GGA-PBEsol gives Sc3Al2N5 (Immm) an average volume per atom of 10 A^3/atom. GGA-PBEsol gives wurtzite aluminum phosphide an average volume per atom of 20 A^3/atom.